Calculated properties

B4 C4 Ca1 Ti1 (P4/m, No. 83) by PBEsol => a-axis lattice constant 5.282 Å, unit-cell edge length c 3.249 Å, ρ_calc 3.283 g/cm3, average distance from each atom to its closest neighbor 1.714 Å, distance from carbon to the closest atom in its first coordination shell 1.502 Å, maximum first-shell C–neighbour separation r_max 1.627 Å
Al3 Co1 Cu1 Ni1 (P3m1, No. 156) by PBEsol => a-axis lattice constant 4.057 Å, unit-cell edge length c 5.024 Å, ρ_calc 6.077 g/cm3, average distance from each atom to its closest neighbor 2.460 Å